Simulation summary

Q: What does DFT-PBE give for the (11-20) face of Bh CoPt (space group P-6m2, no. 187) (d_slab = 9.4 Å)?
A: The DOS within ~0.2 eV of EF is 1.243 states/eV per atom, the spin polarization around the Fermi energy is -73.33 % and the max. atomic spin moment ms is 2.038 μB.

Task: estimate the r²SCAN+SOC result for the (11-20) surface of PtCuAl4 (space group R-3m) (4.1 Å film).
Answer: DOS within ~0.2 eV of EF 0.535 states/eV per atom